First-principles data

At the HSE06 on r²SCAN+rVV10 geometries level, HfO₂ in the tetragonal P42/nmc structure with Gd replacing 6.25% of the cations, charge-balanced by vacancies on 1.56% of the O sites (on a (001) polar-phase template at +3% epitaxial strain, in its own energetically favored orientation, one Hf₃₀Gd₂O₆₃ quasirandom configuration) (remark: the same calculation in r2SCAN+rVV10 missed its lab check; the tetragonal cell is distorted, and is tetragonal only on average) shows an energy relative to the polar orthorhombic Pca2_1 film of -17.7 meV per formula unit.